First-principles data

Calculations on Ba2Al2P2O (I4/mmm) (on the lattice of Ba2Sc2P2O) with SCAN yield an average DOS within approximately ±0.2 eV of the Fermi level of 0.383 states/eV per atom.

Calculations on Cu4NbRu2Ta (Pmm2, No. 25) (+2% strain along the [001] axis, no transverse cell relaxation) with PBEsol yield an average DOS within approximately ±0.2 eV of the Fermi level of 0.692 states/eV per atom, a strain energy per atom of 3.986 meV per atom and a stress along the uniaxial loading direction (positive for tension) of 4.915 GPa.

Calculations on AgCu2Pt (P2/c, No. 13) (-1% equibiaxial strain in (001)) with PBEsol yield an average DOS within approximately ±0.2 eV of the Fermi level of 0.370 states/eV per atom, a strain energy per atom of 2.910 meV per atom and a mean in-plane stress σ_∥ (positive = tensile) of -3.259 GPa.

With HSE06, we obtain for ZrPo (P63/mmc) (+0.5% uniaxial strain along [1-100]) an average DOS within approximately ±0.2 eV of the Fermi level of 0.275 states/eV per atom, a strain energy per atom of 0.087 meV per atom and a stress along the uniaxial loading direction (positive for tension) of 0.315 GPa.

Calculations on Ru2Ta (P6_422, No. 181) with LAK yield an average DOS within approximately ±0.2 eV of the Fermi level of 1.229 states/eV per atom.

With MVS, we obtain for V4W (I4/m, No. 87) (+2% equibiaxial strain in (001)) an average DOS within approximately ±0.2 eV of the Fermi level of 1.320 states/eV per atom.

With r2SCAN, we obtain for CSc6Sn2 (P-3m1, No. 164) (remark: doubtful: the average over energy may be far from the value at the Fermi level itself, and can even change the other way) an average DOS within approximately ±0.2 eV of the Fermi level of 1.201 states/eV per atom.

With r2SCAN, we obtain for GaMg3Sn4 (Pmmm, No. 47) (-1% equibiaxial strain in (001)) an average DOS within approximately ±0.2 eV of the Fermi level of 0.405 states/eV per atom.